Computed values

LiH (R-3m), Mn substituting for Li, under -2.4% of biaxial strain in the (111) plane, 1 in 27
functional: PBEsol
remark: doubtful
c-axis length: 6.927 Å

CsP4F13 (I-4, no. 82)
functional: PBE
c-axis length: 6.878 Å

cinnabar (mercury sulfide) (P3221, no. 154)
functional: r2SCAN+D3(BJ)
c-axis length: 9.556 Å
expt.: a = 4.149, c = 9.495 Å (cinnabar, 298 K, X-ray diffraction)

wurtzite cadmium telluride, under +1.6% of biaxial strain in the (0001) plane
functional: PBEsol
remark: doubtful
c-axis length: 7.458 Å
expt.: unstrained CdTe (wurtzite, P63mc): a = 4.57, c = 7.47 Å (298 K)

ordered Hf0.5Ti0.5O2 (I-4m2, no. 119)
functional: PBE
remark: doubtful
c-axis length: 10.15 Å

ordered W0.25Mo0.75Te2 (P-6m2, no. 187), In incorporated on the Mo sublattice (site 2 of 2), 1 in 9
functional: rev-vdW-DF2
remark: doubtful
c-axis length: 28.18 Å

ordered GaSe0.5S0.5 (P-6m2, no. 187), Bi incorporated on the S sublattice, 1 in 8
functional: r2SCAN+rVV10
remark: doubtful: two programs disagree under rev-vdW-DF2
c-axis length: 15.97 Å
ΔV_atom/V_atom: 3.068 %

CuPt-ordered GaAs0.5Sb0.5 (R3m, no. 160), Te incorporated on the Sb sublattice, 1 in 7
functional: PBEsol
remark: doubtful
c-axis length: 20.51 Å